First-principles data

## NbMoN2 (space group Pmm2), neutral nitrogen interstitial (N_i), periodic cell with 32 atoms
PBE results
density of states within about 0.4 eV of the Fermi level: 0.362 states/eV per atom

## Hf3Ti2Ga3 (space group P6_3/mcm), neutral titanium vacancy (V_Ti), periodic cell with 32 atoms
AM05 results
remark: doubtful: the average over energy may be far from the value at the Fermi level itself, and can even change the other way
density of states within about 0.4 eV of the Fermi level: 0.934 states/eV per atom

## ScTaPt2Ga2 (space group Pmc2_1), neutral gallium-on-scandium antisite defect (Ga_Sc), periodic cell with 24 atoms
r²SCAN results
density of states within about 0.4 eV of the Fermi level: 0.556 states/eV per atom

## Hf3ZrTe3S2Se3 (space group Cm)
PBE+D3(BJ) results
remark: doubtful
density of states within about 0.4 eV of the Fermi level: 0.186 states/eV per atom

## TaWN2 (space group P-6m2)
LDA results
density of states within about 0.4 eV of the Fermi level: 0.380 states/eV per atom

## CoNi3Si8 (space group Pmmm), neutral nickel vacancy (V_Ni) (site 1 of 2), periodic cell with 24 atoms
PBEsol results
density of states within about 0.4 eV of the Fermi level: 0.257 states/eV per atom

## Zr2CS MAX phase (space group P63/mmc)
PBEsol results
density of states within about 0.4 eV of the Fermi level: 0.226 states/eV per atom

## AgSe (space group F-43m), silver-site cadmium (Cd_Ag), sublattice concentration 1/16
RPBE results
density of states within about 0.4 eV of the Fermi level: 0.836 states/eV per atom

## InAlPSb (space group R3m), phosphorus-site tin (Sn_P), sublattice concentration 1/7
PBE+D3 results
density of states within about 0.4 eV of the Fermi level: 0.130 states/eV per atom

## NaSnBi2 (space group P4/mmm)
revTPSS results
density of states within about 0.4 eV of the Fermi level: 0.480 states/eV per atom

## fluorite-type LuH2 (space group Fm-3m)
PBEsol results
density of states within about 0.4 eV of the Fermi level: 0.192 states/eV per atom

## rock-salt ScAs, neutral lithium interstitial defect (Li_i), periodic cell with 32 atoms
PBE results
density of states within about 0.4 eV of the Fermi level: 0.170 states/eV per atom

## Ba3TaTi2O9 (space group P-3m1), oxygen-site nitrogen (N_O) (next to 2 Ti), sublattice concentration 1/18
PBE results
remark: doubtful
density of states within about 0.4 eV of the Fermi level: 0.142 states/eV per atom

## Zr2TaNbN4 (space group Pmm2), zirconium-site scandium (Sc_Zr) (site 1 of 2), 12.5% Sc substitution
vdW-DF-C09 results
density of states within about 0.4 eV of the Fermi level: 0.346 states/eV per atom

## Sc5Si3 (space group P6_3/mcm), scandium-site titanium (Ti_Sc) (8-fold site), 5% Ti substitution
LDA results
remark: doubtful: the average over energy may be far from the value at the Fermi level itself, and can even change the other way
density of states within about 0.4 eV of the Fermi level: 0.774 states/eV per atom

## LiPd2Tl (space group I4/mmm), thallium-site cadmium (Cd_Tl), sublattice concentration 1/8
PBE results
density of states within about 0.4 eV of the Fermi level: 0.275 states/eV per atom